We ran SevenNet-0+D3(BJ) (machine-learned potential) on LiAsNF (space group #160) (remark: doubtful: it relaxed to a cell whose proportions differ from the given one's by over 8%) and found that its formation energy is -1.20 eV/atom. When Ca₂Sc₂CAs₂ (space group #187) is calculated with SevenNet-l3i5 (machine-learned potential), the formation energy is -0.65 eV/atom. When ZnPdO₂ (space group #53) is calculated with PBE, the formation energy is -0.89 eV/atom. When MnCoSi (space group #216) is calculated with MACE-MPA-0 (machine-learned potential), the formation energy is -0.12 eV/atom. When thallium bismuth disulfide (TlBiS₂) (space group #187) is calculated with PBEsol, the formation energy is -0.11 eV/atom. When ordered CoGe₀.₅Si₀.₅ (space group #11) is calculated with PBEsol, the formation energy is -0.45 eV/atom. When H₂ZnSiO₄ (space group #6) is calculated with MACE-MPA-0 (machine-learned potential), the formation energy is -1.81 eV/atom. In the lab, Zn3Sb2 (phase not stated) shows a formation enthalpy of -0.0632 eV/atom (298 K). We ran PBE on trizinc diantimonide (Zn₃Sb₂) (space group #224) and found that its formation energy is 0.26 eV/atom. When cubic double perovskite La₂CoFeO₆ is calculated with PBEsol (remark: doubtful: it includes the strain energy of another functional's geometry), the formation energy is -2.43 eV/atom. We ran LAK on B₅AlN₄P₂ (space group #8) (remark: doubtful: it includes the strain energy of another functional's geometry) and found that its formation energy is -0.54 eV/atom. When cubic perovskite KMnF3 (space group Pm-3m) is calculated with PBE (remark: not the ground state), the formation energy is -2.58 eV/atom. When ScSn₂NbO₆ (space group #123) is calculated with MACE-MPA-0 (machine-learned potential), the formation energy is -2.27 eV/atom. We ran LDA on SnGe₅ (space group #119) and found that its formation energy is 0.04 eV/atom. When NiCrO₃ (space group #146) is calculated with PBE, the formation energy is -1.40 eV/atom. When Co₃Ni₄Ge₄ (space group #156) is calculated with r2SCAN (remark: doubtful: it includes the strain energy of another functional's geometry), the formation energy is -0.07 eV/atom. When B₄NP₃ (space group #160) is calculated with BLYP (remark: doubtful: it includes the strain energy of another functional's geometry), the formation energy is -0.32 eV/atom. When CdMnTe₂ (space group #160) is calculated with LDA (remark: not the ground state), the formation energy is 0.06 eV/atom. When MoNbCo₆ (space group #123) is calculated with PBEsol, the formation energy is -0.14 eV/atom. As measured, GaAs (F-43m) has a formation enthalpy of -17 kcal/mol (298 K). When zinc-blende GaAs (space group F-43m) is calculated with RPBE, the formation energy is -0.38 eV/atom. When Si₃GeSn₂ (space group #44) is calculated with r2SCAN, the formation energy is 0.13 eV/atom. We ran vdW-DF-cx on Ge₂BiSbTe₅ (space group #160) and found that its formation energy is -0.14 eV/atom. When TlScS₂ (space group #194) is calculated with r2SCAN (remark: doubtful: it includes the strain energy of another functional's geometry), the formation energy is -1.59 eV/atom. When TaNbWC₃ (space group #107) is calculated with PBE, the formation energy is -0.35 eV/atom. We ran LDA on Ti₂TaVSi₄ (space group #47) (remark: doubtful: it includes the strain energy of another functional's geometry) and found that its formation energy is -0.46 eV/atom. We ran PBE on ordered Ba₀.₅Ca₀.₅HfO₃ (space group #123) and found that its formation energy is -3.34 eV/atom. When Al4Se3S (space group P3m1) is calculated with PET-MAD-S 1.6+D3(BJ) (machine-learned potential), the formation energy is -0.86 eV/atom. We ran PBEsol on Pr2MnTiO6 (space group Fm-3m) (remark: not the ground state) and found that its formation energy is -2.91 eV/atom. We ran PBE on ScIn3Ga2As6 (space group Cm) (remark: doubtful: it includes the strain energy of another functional's geometry) and found that its formation energy is -0.33 eV/atom. We ran PBEsol on ordered Ge₀.₅Si₂.₅N₄ (space group #82) (remark: doubtful: it includes the strain energy of another functional's geometry) and found that its formation energy is -0.92 eV/atom. When SnSi9 (space group I-4m2) is calculated with PBEsol, the formation energy is 0.06 eV/atom. When IrNiGeSi (space group #6) is calculated with MS2 (remark: doubtful: it includes the strain energy of another functional's geometry), the formation energy is -0.41 eV/atom. When In₂Ga₃AlAs₆ (space group #156) is calculated with PBE+D3(BJ), the formation energy is -0.28 eV/atom.